DFT results

HfGa2Al in P4/mmm
functional: r²SCAN
root-mean-square Fermi speed ⟨v_F²⟩^(1/2): 10.15 10⁵ m/s
ωp,a: 7.76 eV
plasma frequency for light polarized along b: 7.76 eV
c-axis plasma frequency: 7.28 eV

TiNbC2 in I4_1/amd
functional: r²SCAN
root-mean-square Fermi speed ⟨v_F²⟩^(1/2): 6.86 10⁵ m/s
ωp,a: 6.01 eV
plasma frequency for light polarized along b: 6.01 eV
c-axis plasma frequency: 4.28 eV

Pt2Au4Ga in Cmmm
functional: r²SCAN
root-mean-square Fermi speed ⟨v_F²⟩^(1/2): 6.47 10⁵ m/s
ωp,a: 4.08 eV
plasma frequency for light polarized along b: 2.52 eV
c-axis plasma frequency: 4.69 eV

MgAlB4 in Immm
functional: r²SCAN
root-mean-square Fermi speed ⟨v_F²⟩^(1/2): 11.80 10⁵ m/s

BaInNb2O6 in Fm-3m
functional: r²SCAN
root-mean-square Fermi speed ⟨v_F²⟩^(1/2): 6.19 10⁵ m/s

Ag3Au2In in P-3m1
functional: r²SCAN
root-mean-square Fermi speed ⟨v_F²⟩^(1/2): 13.49 10⁵ m/s
ωp,a: 8.57 eV
plasma frequency for light polarized along b: 8.57 eV
c-axis plasma frequency: 7.91 eV

Tm5AsS5 in C2/m
functional: r²SCAN
root-mean-square Fermi speed ⟨v_F²⟩^(1/2): 7.65 10⁵ m/s
intermediate-to-minimum plasma frequency ratio: 1.2

TaP in P-6m2
functional: r²SCAN
root-mean-square Fermi speed ⟨v_F²⟩^(1/2): 4.44 10⁵ m/s
ωp,a: 1.94 eV
plasma frequency for light polarized along b: 1.94 eV
c-axis plasma frequency: 2.56 eV